formula	symmetry	case	method	remark	result
Bi6MgO8(SO4)2	C2	interstitial O	r2SCAN with HSE06 band edges	further charges may be stable	(2+/1+) level relative to the valence band maximum 0.56 eV; (2+/1+) level's depth below the conduction band minimum 3.74 eV; (1+/0) level relative to the valence band maximum 0.90 eV; (1+/0) level's depth below the conduction band minimum 3.40 eV; (0/2-) level relative to the valence band maximum 1.91 eV; (0/2-) level's depth below the conduction band minimum 2.39 eV
BaZnCO3F2	#176	N_O center	r2SCAN with HSE06 band edges	further charges may be stable	(0/1-) level relative to the valence band maximum 2.82 eV